DFT results

With DFT-r2SCAN, we obtain for ordered Sr0.5Ca0.5TiN2 (P4mm) (for T = 300 K) a 50% thermal conductivity accumulation frequency at 100 nm grain size of 173 cm⁻¹ and a 90% thermal conductivity accumulation frequency at 100 nm grain size of 549 cm⁻¹.

With r²SCAN+U+rVV10, we obtain for NiHfCl6 (P-31c) (for T = 600 K) a 50% thermal conductivity accumulation frequency at 100 nm grain size of 39 cm⁻¹ and a 90% thermal conductivity accumulation frequency at 100 nm grain size of 76 cm⁻¹.

Calculations on olivine LiNiAsO4 (for T = 300 K) with r²SCAN+U yield a 50% thermal conductivity accumulation frequency at 100 nm grain size of 84 cm⁻¹ and a 90% thermal conductivity accumulation frequency at 100 nm grain size of 154 cm⁻¹.

Calculations on lithium magnesium germanate (Pmn21) (for T = 600 K) with DFT-r2SCAN yield a 50% thermal conductivity accumulation frequency at 100 nm grain size of 112 cm⁻¹ and a 90% thermal conductivity accumulation frequency at 100 nm grain size of 313 cm⁻¹.

With r²SCAN+rVV10, we obtain for niobium oxide dibromide (C2) (for T = 600 K) a 50% thermal conductivity accumulation frequency at 100 nm grain size of 81 cm⁻¹ and a 90% thermal conductivity accumulation frequency at 100 nm grain size of 698 cm⁻¹.

With r²SCAN+U, we obtain for MgMn5O8 (I-4m2) (for T = 600 K) a 50% thermal conductivity accumulation frequency at 100 nm grain size of 91 cm⁻¹ and a 90% thermal conductivity accumulation frequency at 100 nm grain size of 376 cm⁻¹.

Calculations on Ir2Si (Pnma) (for T = 600 K) with DFT-r2SCAN yield a 50% thermal conductivity accumulation frequency at 100 nm grain size of 83 cm⁻¹ and a 90% thermal conductivity accumulation frequency at 100 nm grain size of 152 cm⁻¹.

Calculations on germanium dioxide (Pna21) (for T = 600 K) with DFT-r2SCAN yield a 50% thermal conductivity accumulation frequency at 100 nm grain size of 73 cm⁻¹ and a 90% thermal conductivity accumulation frequency at 100 nm grain size of 218 cm⁻¹.

With r²SCAN+rVV10, we obtain for CsCoScSe3 (Cmcm) (for T = 300 K) a 50% thermal conductivity accumulation frequency at 100 nm grain size of 61 cm⁻¹ and a 90% thermal conductivity accumulation frequency at 100 nm grain size of 191 cm⁻¹.

Calculations on SrLaMnTaO6 (Pc) (for T = 300 K) with r²SCAN+U yield a 50% thermal conductivity accumulation frequency at 100 nm grain size of 61 cm⁻¹ and a 90% thermal conductivity accumulation frequency at 100 nm grain size of 208 cm⁻¹.

Calculations on La2MoSiO8 (P21/c) (for T = 300 K) with DFT-r2SCAN yield a 50% thermal conductivity accumulation frequency at 100 nm grain size of 55 cm⁻¹ and a 90% thermal conductivity accumulation frequency at 100 nm grain size of 295 cm⁻¹.

Calculations on KScSeS (R3m) (for T = 300 K) with DFT-r2SCAN yield a 50% thermal conductivity accumulation frequency at 100 nm grain size of 87 cm⁻¹ and a 90% thermal conductivity accumulation frequency at 100 nm grain size of 185 cm⁻¹.

With r²SCAN+U, we obtain for MnP2O8 (C2/c) (for T = 300 K) a 50% thermal conductivity accumulation frequency at 100 nm grain size of 102 cm⁻¹ and a 90% thermal conductivity accumulation frequency at 100 nm grain size of 286 cm⁻¹.

Calculations on Mn2SnSe4 (Pnma) (at 300 K) with r²SCAN+rVV10 yield a 50% thermal conductivity accumulation frequency at 100 nm grain size of 37 cm⁻¹ and a 90% thermal conductivity accumulation frequency at 100 nm grain size of 94 cm⁻¹.

With DFT-r2SCAN, we obtain for strontium monofluorophosphate (P21/c) (for T = 300 K) a 50% thermal conductivity accumulation frequency at 100 nm grain size of 60 cm⁻¹ and a 90% thermal conductivity accumulation frequency at 100 nm grain size of 164 cm⁻¹.

Calculations on NaSrAs (P-62m) (at 300 K) with r²SCAN+rVV10 yield a 50% thermal conductivity accumulation frequency at 100 nm grain size of 64 cm⁻¹ and a 90% thermal conductivity accumulation frequency at 100 nm grain size of 123 cm⁻¹.

Calculations on CaGa2As2 (R-3m) (for T = 600 K) with DFT-r2SCAN yield a 50% thermal conductivity accumulation frequency at 100 nm grain size of 74 cm⁻¹ and a 90% thermal conductivity accumulation frequency at 100 nm grain size of 156 cm⁻¹.

With DFT-r2SCAN, we obtain for CuTi2O2(PO4)2 (P21/c) (for T = 300 K) a 50% thermal conductivity accumulation frequency at 100 nm grain size of 87 cm⁻¹ and a 90% thermal conductivity accumulation frequency at 100 nm grain size of 320 cm⁻¹.

Calculations on La2ZrS5 (Pnma) (at 300 K) with DFT-r2SCAN yield a 50% thermal conductivity accumulation frequency at 100 nm grain size of 55 cm⁻¹ and a 90% thermal conductivity accumulation frequency at 100 nm grain size of 146 cm⁻¹.

With DFT-r2SCAN, we obtain for Ca5Ga2N4 (Cmce) (for T = 600 K) a 50% thermal conductivity accumulation frequency at 100 nm grain size of 73 cm⁻¹ and a 90% thermal conductivity accumulation frequency at 100 nm grain size of 231 cm⁻¹.

With DFT-r2SCAN, we obtain for CdBe2Se3 (Fdd2) (for T = 600 K) a 50% thermal conductivity accumulation frequency at 100 nm grain size of 43 cm⁻¹ and a 90% thermal conductivity accumulation frequency at 100 nm grain size of 152 cm⁻¹.

Calculations on CoMnSc2O6 (P21/c) (at 300 K) with r²SCAN+U yield a 50% thermal conductivity accumulation frequency at 100 nm grain size of 100 cm⁻¹ and a 90% thermal conductivity accumulation frequency at 100 nm grain size of 330 cm⁻¹.

With DFT-r2SCAN, we obtain for Y3O2F5 (Pnma) (for T = 300 K) a 50% thermal conductivity accumulation frequency at 100 nm grain size of 83 cm⁻¹ and a 90% thermal conductivity accumulation frequency at 100 nm grain size of 201 cm⁻¹.

With DFT-r2SCAN, we obtain for Ca2(Se2O5)(SeO3) (P-1) (at 600 K) a 50% thermal conductivity accumulation frequency at 100 nm grain size of 42 cm⁻¹ and a 90% thermal conductivity accumulation frequency at 100 nm grain size of 262 cm⁻¹.

Calculations on Hg3AsSe4I (P63mc) (at 300 K) with r²SCAN+rVV10 yield a 50% thermal conductivity accumulation frequency at 100 nm grain size of 21 cm⁻¹ and a 90% thermal conductivity accumulation frequency at 100 nm grain size of 45 cm⁻¹.

Calculations on LaBiO3 (Pnma) (at 600 K) with DFT-r2SCAN yield a 50% thermal conductivity accumulation frequency at 100 nm grain size of 60 cm⁻¹ and a 90% thermal conductivity accumulation frequency at 100 nm grain size of 243 cm⁻¹.

Calculations on filled skutterudite ThRu4P12 (for T = 300 K) with DFT-r2SCAN yield a 50% thermal conductivity accumulation frequency at 100 nm grain size of 147 cm⁻¹ and a 90% thermal conductivity accumulation frequency at 100 nm grain size of 271 cm⁻¹.

With DFT-r2SCAN, we obtain for Mn5GaSe8 (F-43m) (for T = 300 K) a 50% thermal conductivity accumulation frequency at 100 nm grain size of 47 cm⁻¹ and a 90% thermal conductivity accumulation frequency at 100 nm grain size of 108 cm⁻¹.

With r²SCAN+U, we obtain for Fe3OF5 (C2/m) (for T = 600 K) a 50% thermal conductivity accumulation frequency at 100 nm grain size of 83 cm⁻¹ and a 90% thermal conductivity accumulation frequency at 100 nm grain size of 216 cm⁻¹.

Calculations on Cd2ZnSe3 (Imm2) (for T = 300 K) with r²SCAN+rVV10 yield a 50% thermal conductivity accumulation frequency at 100 nm grain size of 38 cm⁻¹ and a 90% thermal conductivity accumulation frequency at 100 nm grain size of 99 cm⁻¹.

With DFT-r2SCAN, we obtain for BeCN2 (I-42d) (at 600 K) a 50% thermal conductivity accumulation frequency at 100 nm grain size of 155 cm⁻¹ and a 90% thermal conductivity accumulation frequency at 100 nm grain size of 348 cm⁻¹.

Calculations on Li2Ag3PuO6 (C2/m) (for T = 300 K) with DFT-r2SCAN yield a 50% thermal conductivity accumulation frequency at 100 nm grain size of 56 cm⁻¹ and a 90% thermal conductivity accumulation frequency at 100 nm grain size of 158 cm⁻¹.